First-principles data

Zr-doped β-Ga2O3 (C2/m, 8.33% of Ga sites substituted, 3.2×10²¹ cm⁻³), dopants: neutral and periodic, site neighbors: 6 O, lattice: undoped r2SCAN, SOC: off by TASK on r2SCAN geometries (remark: not checked against measurements; dopant states pin the Fermi level, so the carrier count is an estimate) => mean energy of the lowest Zr d level in the conduction band (above the valence band edge) 5.95 eV, bottom of the lowest Zr d level in the conduction band (above the valence band edge) 5.80 eV, top of the lowest Zr d level in the conduction band (above the valence band edge) 6.04 eV, filling of the lowest Zr d level in the conduction band 9 %, share on Zr of the lowest Zr d level in the conduction band 69 %
SnO2 (P42/mnm) with Zr on 2.08% of the Sn sites (5.7×10²⁰ cm⁻³), periodic array of neutral dopants, at the undoped r2SCAN lattice, no spin-orbit coupling by TASK on r2SCAN geometries (remark: not checked against measurements) => mean energy of the lowest Zr d level in the conduction band (above the valence band edge) 5.25 eV, bottom of the lowest Zr d level in the conduction band (above the valence band edge) 5.08 eV, top of the lowest Zr d level in the conduction band (above the valence band edge) 5.37 eV, filling of the lowest Zr d level in the conduction band 0.0 %, share on Zr of the lowest Zr d level in the conduction band 49 %
hexagonal ZnO (P63mc) with Zr substituting for 6.25% of the Zn atoms (2.6×10²¹ cm⁻³), periodic dopants in the neutral charge state, lattice vectors of the r2SCAN-relaxed undoped host, spin-orbit effects omitted by LAK on r2SCAN geometries (remark: not checked against measurements) => mean energy of the lowest Zr d level in the conduction band (above the valence band edge) 4.05 eV, bottom of the lowest Zr d level in the conduction band (above the valence band edge) 3.90 eV, top of the lowest Zr d level in the conduction band (above the valence band edge) 4.09 eV, filling of the lowest Zr d level in the conduction band 0.0 %, share on Zr of the lowest Zr d level in the conduction band 66 %